Calculated properties

crystal; system; theory; remark; log10 of the uptake rate on W(110) over that on Si3N4 (150 °C); log10 of the uptake rate on W(110) over that on Si3N4 (250 °C); log10 of the uptake rate on W(110) over that on Si3N4 (350 °C)
bare W(110) versus amorphous Si3N4 with 4.3 NH2 and 4.3 NH per nm²; initial uptake of HfI4 with no inhibitor, precursor at 10 Pa; transition-state theory on r2SCAN+rVV10 (no better than guessing on published processes); "this method missed its lab check on sticking probabilities; first steps on ideal surfaces, not a film's selectivity; one patch of a glass that a learned potential made; the slab has a lower form; this approach missed its lab check on selectivity; uptake on Si3N4 may be too high; uptake on W(110) may be too high"; 0.0; 0.0; 0.0